the initially clean (010) facet of α-phase MoO3 with HF adsorbed to a surface density of 0.8 × 10¹⁴ molecules/cm² (1.29 nm² cell) was studied in r2SCAN+rVV10 (remark: the slab may be too thin), where its mean Bader charge (added F bonded to 1 H) equals -0.75 e and its mean F-H bond length (added F bonded to 1 H) equals 0.932 Å.
Within DFT-r2SCAN, a Ga atom (neighbours O at 1.93, 1.97 and 1.98 Å; nearest metal Ga at 2.84 Å; 1.6 Å from the defect) with the most spin in its sphere at an O vacancy (charge +1; the missing O was bonded to 3 Ga; nearest metals Ga at 1.6 Å, Ga at 2.8 Å, Ga at 2.9 Å, Ga at 3.2 Å and Ga at 3.3 Å) in amorphous Ga2O3 (remark: a learned potential made the glass; this form is never the stable one in HSE06) is found to have a net s spin on the atom (in its PAW sphere) of 0.260 electrons, a net p spin on the atom (in its PAW sphere) of 0.110 electrons and a net d spin on the atom (in its PAW sphere) of -0.001 electrons.
Within harmonic transition-state theory on optB88-vdW//rev-vdW-DF2, the NH3* + F* → NH2* + HF* step on the (211) surface of Rh (remark: the same calculation in rev-vdW-DF2 missed its lab check on barriers) is found to have a log10 of the backward rate constant in s⁻¹ (300 °C, per site at unit coverages) of 8.5.
A Cr dopant on a Nb site (Cr_Nb) in ferroelectric lithium niobate was studied in DFT-HSE06, where its distance from the Cr atom to its nearest neighbour, O (charge -2) equals 1.96 Å and its displacement of the Cr atom from the lattice site (charge -2) equals 0.12 Å.
Within harmonic transition-state theory on optB88-vdW//rev-vdW-DF2, the reaction Ta(N(CH3)2)2(NH3)* → Ta(N(CH3)2)2(NH2)* + H* on N-terminated ε-TaN(10-11) (remark: the same calculation in rev-vdW-DF2 missed its lab check on barriers) is found to have a log10 of the forward rate constant in s⁻¹ (200 °C) of 6.6, a log10 of the forward rate constant in s⁻¹ (300 °C) of 7.6, a log10 of the forward rate constant in s⁻¹ (400 °C) of 8.3 and a log10 of the backward rate constant in s⁻¹ (300 °C, per site at unit coverages) of -5.1.
Within transition-state theory with Eckart tunneling on ωB97M-V//ωB97X-D3(BJ), the gas-phase ligand exchange MoO2Br2 + AlH3 → MoH(O)2Br + AlH2Br (remark: not checked against measurements; in ωB97M-V at 300 °C it's limited by collisions, so only an upper bound; overstated, as the saddle lies below the reactants) is found to have a log10 of the reaction probability per collision (100 °C, high-pressure limit) of 0.0, a log10 of the reaction probability per collision (200 °C, high-pressure limit) of 0.0, a log10 of the reaction probability per collision (300 °C, high-pressure limit) of 0.0 and a log10 of the reaction probability per collision (400 °C, high-pressure limit) of 0.0.
the gas-phase reaction AlH2(NEtMe) → AlH(NEtMe) + H was studied in PBE0-D3(BJ), where its Al-H distance to the leaving ligand in the reactant equals 1.583 Å, its total Wiberg-Mayer bond order to the leaving ligand equals 0.92, its relaxed force constant of the bond that breaks equals 212 N/m, its Bader charge on the leaving ligand in the reactant equals -0.74 e and its electronic dissociation energy to unrelaxed fragments equals 353 kJ/mol.
the gas-phase reaction Co(MeCp)(cod) → Co(MeCp) + cod (cod: 1,5-cyclooctadiene) was studied in a collision-limit estimate on PBE0-D3(BJ) (remark: not checked against measurements), where its log10 of an upper bound on the high-pressure rate constant in s⁻¹ (200 °C) equals -6.2, its log10 of an upper bound on the high-pressure rate constant in s⁻¹ (300 °C) equals -1.4 and its log10 of an upper bound on the high-pressure rate constant in s⁻¹ (400 °C) equals 2.0.